{"compound": "marcasite-type RuAs2", "space_group": "Pnnm, No. 58", "system": "+1.5% axial strain in the [010] direction", "method": "r²SCAN", "hole effective mass (harmonic mean over directions) [mₑ]": 0.285, "strain energy [meV per atom]": 4.171, "axial stress under uniaxial loading (tensile positive) [GPa]": 5.231}
{"compound": "SrBiSe2F", "system": "2D sheet", "method": "LDA", "hole effective mass (harmonic mean over directions) [mₑ]": 0.094}